- Si(001)-2x1:Cl, reaction H2(g) + Cl* → H* + HCl(g) (exchange with a surface group; the two bonds swap partners) at a surface Ge atom next to Si, cell cross-section 2.36 nm² parallel to the surface: rev-vdW-DF2//r2SCAN+rVV10 (remark: not checked against measurements; other bonds change too) reaction energy ΔE, separated reactants → separated products 0.56 eV, pre-desorption reaction energy, from separated reactants to adsorbed products 0.42 eV, ΔE_des of the gaseous product 0.15 eV
- Cu located at the Σ7 (321)[-111] symmetrical tilt grain boundary in body-centred cubic Mo, solute on the most highly compressed Mo site, 0.93 nm² of boundary per solute atom: DFT (r2SCAN) (remark: this method missed its lab check) segregation energy relative to a substitutional site in bulk Mo (negative = favorable segregation) -1.02 eV